Simulation summary

Ca2AgPtIn4 in Amm2 | HSE06 | N(E) within ~0.4 eV of EF 0.304 states/eV per atom | mixing energy relative to CaPtIn2 and CaAgIn2 in the Cmcm structure 12.53 meV/atom
Sr6SnGeNF in No. 216 | r2SCAN (remark: doubtful: the gap is so narrow that the bands may be inverted) | conduction-band effective mass 0.06 mₑ
PbSi6C7 in No. 119 | mBJ | conduction-band effective mass 0.36 mₑ
GdIr in No. 194 | PBEsol+U | N(E) within ~0.2 eV of EF 0.897 states/eV per atom | Fermi-surface average of vF 3.590 10⁵ m/s | spin polarisation near the Fermi level 2.90 % | largest atomic spin magnetic moment 6.936 Bohr magnetons
VCu2 in No. 63 | r2SCAN | N(E) within ~0.4 eV of EF 0.750 states/eV per atom | Γ-point frequency of the computational cell's topmost phonon branch 299.3 cm-1
pyrite-type SnO2, -0.5% uniaxial strain along [111] | N12 | strain-induced change in total energy 0.314 meV/atom | uniaxial stress σ (positive in tension) -1.502 GPa
Bi2O2Se in No. 139, +1.5% uniaxial strain along [001], other dimensions held | PBEsol | mean nearest-neighbour (NN) spacing 2.512 Å | smallest first-neighbour distance of selenium 3.281 Å | longest center-to-vertex distance in the Se coordination polyhedron 3.874 Å
TaMo4W in No. 38 | EAM (force field) | atomic volume 16.0 Å³ per atom